DFT results

compound	space group	functional	maximum phonon wavenumber [1/cm]	frequency of the highest longitudinal optical (LO) mode at the Γ point [1/cm]	average phonon frequency [1/cm]	Debye temperature from the first moment of the phonon density of states [K]	maximum phonon gap [1/cm]	ZPVE [meV atom⁻¹]
cubic Bi3 F10 Tl1	Fm3̄m, no. 225	r²SCAN	488	480	184	353	78	34.3
Mg3FeO4	P21/m	r²SCAN+U	699	685	369	709	0	68.7